Calculated properties

SiC in F-43m, Pb on Si's site at the intrinsic stacking fault on (111), charge 0 / PBEsol on rescaled r2SCAN geometries (VASP) (remark: not checked against measurements) / segregation energy at the site closest to the fault plane (negative = bound): -0.006 eV / E_seg at the most stable site near the fault, negative for binding: -0.038 eV
cubic copper in Fm-3m, substitutional Ga on the Cu site at the (111) extrinsic stacking fault / RPBE on r2SCAN geometries (remark: not checked against measurements) / segregation energy at the site closest to the fault plane (negative = bound): -0.034 eV / E_seg at the most stable site near the fault, negative for binding: -0.040 eV